Task: estimate the r2SCAN molecular dynamics result for the recoil ejection of AlBr from the surface of initially clean Al(111) surface with Br at a coverage of 4.8 × 10¹⁴ cm⁻² (3.276 eV outward recoil normal to the surface applied to all of AlBr including shared ligands, one trajectory, 7 Al-Al and 1 Br-Al bonds to the surface, Al 3.38 Å below the highest atom, A = 0.83 nm², T = 0 K).
Answer: magnetic moment within the AlBr's atomic spheres (at 23.26 fs) 0.00 μB, magnetic moment within the AlBr's atomic spheres (at 46.64 fs) 0.00 μB, magnetic moment within the AlBr's atomic spheres (at 73.91 fs) 0.00 μB, magnetic moment within the AlBr's atomic spheres (at 101.18 fs) 0.00 μB, magnetic moment within the AlBr's atomic spheres (at 140.14 fs) 0.00 μB and magnetic moment within the AlBr's atomic spheres (at 186.89 fs) 0.00 μB